OFR2 predicts that Co5Al3 in Im-3m has an average volume per atom of 11.1 Å³ per atom. PET-OMat-S (machine-learned potential) predicts that Ag2InGaSeTe3 in P1 (at 6 GPa) has an average volume per atom of 27.2 Å³ per atom. PBEsol gives Co4Rh in I4/m an average volume per atom of 11.3 Å³ per atom. r2SCAN gives Hf3Ti3MoW2Cu3 in Imm2 an average volume per atom of 16.2 Å³ per atom. HSE06 predicts that Ti2WAl3 in P2/m has an average volume per atom of 15.6 Å³ per atom. r2SCAN+SOC gives Ba2Sr2Ca4Si3Ge in I4mm an average volume per atom of 32.7 Å³ per atom. PET-MAD-S 1.6 (machine-learned potential) gives Sr3AsBr3 in Pm-3m an average volume per atom of 34.9 Å³ per atom. HSE12s+SOC gives TiTaWAl in P4mm an average volume per atom of 16.3 Å³ per atom. r2SCAN+D3(BJ) gives K2AuAgS2 in C2/m an average volume per atom of 29.3 Å³ per atom. HSE06 gives SnSi in Amm2 an average volume per atom of 27.0 Å³ per atom. vdW-DF3-opt1 gives Rb2LaAgI6 in P-3m1 an average volume per atom of 41.6 Å³ per atom. SG4 predicts that Ti6GaSi in Pm-3 has an average volume per atom of 15.4 Å³ per atom.